First-principles data

Calculations on As$_{3}$WY in P2$_{1}$/m (under biaxial strain of -1% in the (001) plane) with MACE-MPA-0 (machine-learned potential) yield a cell volume per atom of 29.9 Å3/atom.

Calculations on MgY$_{2}$ in I4/mmm (under biaxial strain of +2.25% in the (100) plane) with MEAM (force field) yield a cell volume per atom of 29.5 Å3/atom.